Computed values

crystal	space group	system	functional	remark	result
LiNi₇O₈	Fm3̄m	double counting: fixed, bands: r2scan, kelvin: 600	r2SCAN+DMFT at 600 K with a fixed double counting, paramagnetic, with an assumed rate for phonons	-	paramagnetic-state electrical resistivity at 600 K from dynamical mean-field theory 442 μΩ-cm
Ru2O3F	Amm2	double counting: following, bands: r2scan, kelvin: 600	r2SCAN+DMFT at 600 K, paramagnetic, with an assumed rate for phonons	with mostly assumed scattering	paramagnetic-state electrical resistivity at 600 K from dynamical mean-field theory 151 μΩ-cm
LiNi₄O₅	C2/m	double counting: fixed, bands: r2scan, kelvin: 600	r2SCAN+DMFT at 600 K with a fixed double counting, paramagnetic, with an assumed rate for phonons	-	paramagnetic-state electrical resistivity at 600 K from dynamical mean-field theory 330 μΩ-cm
Mn₅Fe₂H₁₃	R3	u: 5.0, double counting: fixed, bands: r2scan, kelvin: 600	r2SCAN+DMFT at 600 K with U = 5 eV and a fixed double counting, paramagnetic, with an assumed rate for phonons	-	paramagnetic-state electrical resistivity at 600 K from dynamical mean-field theory 802 μΩ-cm; paramagnetic-state thermoelectric power at 600 K from dynamical mean-field theory -103 μV K⁻¹
TaFe₂Ru₉Ga₂Al₄	C2/m	double counting: fixed, bands: pbesol, kelvin: 600	PBEsol+DMFT at 600 K with a fixed double counting, paramagnetic, with an assumed rate for phonons	with mostly assumed scattering	paramagnetic-state electrical resistivity at 600 K from dynamical mean-field theory 170 μΩ-cm; paramagnetic-state thermoelectric power at 600 K from dynamical mean-field theory 43 μV K⁻¹
Na₄Ca₄Mn₈Sn₃Sb₅	P4mm	double counting: following, bands: r2scan, kelvin: 600	r2SCAN+DMFT at 600 K, paramagnetic, with an assumed rate for phonons	with mostly assumed scattering	paramagnetic-state electrical resistivity at 600 K from dynamical mean-field theory 427 μΩ-cm; paramagnetic-state thermoelectric power at 600 K from dynamical mean-field theory -32 μV K⁻¹
Nd7Ru8O24	Pm	double counting: fixed, bands: r2scan, kelvin: 600	r2SCAN+DMFT at 600 K with a fixed double counting, paramagnetic, with an assumed rate for phonons	-	paramagnetic-state electrical resistivity at 600 K from dynamical mean-field theory 312 μΩ-cm
Fe3As	Cmcm	double counting: fixed, bands: r2scan, kelvin: 600	r2SCAN+DMFT at 600 K with no U on the anions and a fixed double counting, paramagnetic, with an assumed rate for phonons	-	paramagnetic-state electrical resistivity at 600 K from dynamical mean-field theory 150 μΩ-cm; paramagnetic-state thermoelectric power at 600 K from dynamical mean-field theory -7 μV K⁻¹
KBa₃Ti₄H₄O₈	P4/mmm	double counting: following, bands: r2scan, kelvin: 600	r2SCAN+DMFT at 600 K, paramagnetic, with an assumed rate for phonons	-	paramagnetic-state electrical resistivity at 600 K from dynamical mean-field theory 237 μΩ-cm
rutile-type CrO₂	-	j: 0.2, double counting: following, bands: r2scan, kelvin: 600	r2SCAN+DMFT at 600 K with J = 0.2 eV, paramagnetic, with an assumed rate for phonons	-	paramagnetic-state electrical resistivity at 600 K from dynamical mean-field theory 212 μΩ-cm; paramagnetic-state thermoelectric power at 600 K from dynamical mean-field theory -12 μV K⁻¹
Fe₃Ni₂Cu₃	P4/mmm	double counting: fixed, bands: r2scan, kelvin: 600	r2SCAN+DMFT at 600 K with a fixed double counting, paramagnetic, with an assumed rate for phonons	-	paramagnetic-state electrical resistivity at 600 K from dynamical mean-field theory 85 μΩ-cm; paramagnetic-state thermoelectric power at 600 K from dynamical mean-field theory -4 μV K⁻¹
L21 Co₂TaSn	-	j: 1.2, double counting: fixed, bands: r2scan, kelvin: 600	r2SCAN+DMFT at 600 K with J = 1.2 eV and a fixed double counting, paramagnetic, with an assumed rate for phonons	-	paramagnetic-state electrical resistivity at 600 K from dynamical mean-field theory 132 μΩ-cm
Mg₂MnTi₃O₈	R3m	u: 3.0, double counting: following, bands: pbesol, kelvin: 600	PBEsol+DMFT at 600 K with U = 3 eV, paramagnetic, with an assumed rate for phonons	with mostly assumed scattering	paramagnetic-state electrical resistivity at 600 K from dynamical mean-field theory 250 μΩ-cm; paramagnetic-state thermoelectric power at 600 K from dynamical mean-field theory -47 μV K⁻¹
CoPt₃	Cmmm	double counting: fixed, bands: pbesol, kelvin: 600	PBEsol+DMFT at 600 K with a fixed double counting, paramagnetic, with an assumed rate for phonons	with mostly assumed scattering	paramagnetic-state electrical resistivity at 600 K from dynamical mean-field theory 26 μΩ-cm; paramagnetic-state thermoelectric power at 600 K from dynamical mean-field theory -4 μV K⁻¹
VO2	Pbcn	j: 0.9, double counting: following, bands: r2scan, kelvin: 600	r2SCAN+DMFT at 600 K with J = 0.9 eV, paramagnetic, with an assumed rate for phonons	-	paramagnetic-state electrical resistivity at 600 K from dynamical mean-field theory 377 μΩ-cm